Computed values

Formula	Symmetry	Functional	Result
BaLaPd2Sb2	P-3m1	LDA	electronic density of states near the Fermi level (within about 0.2 eV) 0.389 states/eV per atom
orthorhombic IrTa	No. 62	LDA	electronic density of states near the Fermi level (within about 0.2 eV) 0.475 states/eV per atom
orthorhombic SnMn$_4$Y$_2$Si$_3$	No. 38	GGA-PBEsol	electronic density of states near the Fermi level (within about 0.2 eV) 0.623 states/eV per atom; spin polarisation near the Fermi level -20.04 %; largest local magnetic moment (spin contribution) 1.867 μB
rhombohedral InAsSnS	No. 160	OFR2	electronic density of states near the Fermi level (within about 0.2 eV) 0.147 states/eV per atom